RPBE//r²SCAN+rVV10 predicts that the reaction Zr-O-H* + GaMe3 → Zr-O-GaMe2* + CH4 (next cycle's ligand exchange; following O-H* + ZrCl4 → O-ZrCl3* + HCl and then O-ZrCl3* + H2O → O-ZrCl2(OH)* + HCl and then O-ZrCl2(OH)* + H2O → O-ZrCl(OH)2* + HCl and then O-ZrCl(OH)2* + H2O → O-Zr(OH)3* + HCl; the grafted Zr is bonded to one O and one OH of the surface) on α-cristobalite SiO2(101) slab with 4.9 single Si–OH groups per square nanometer of surface (1.63 nm² cell) (remark: not checked against measurements) has an adsorption energy before reaction (negative if bound) of 0.14 eV, a reaction energy (from the separated reactants to the separated products) of -0.66 eV, a reaction energy (from the separated reactants to the separated products, at the best site found) of -1.09 eV, a reaction energy (from the separated reactants to the adsorbed products, before desorption) of -0.64 eV and a desorption energy of the gaseous product of -0.02 eV.